First-principles data

ordered Sr₀.₅Ca₀.₅ZrO₃ (Pmc2₁, orthorhombic); r2SCAN, quasi-harmonic to first order; thermal expansion along c at 300 K by r2SCAN 1.7 10⁻⁶/K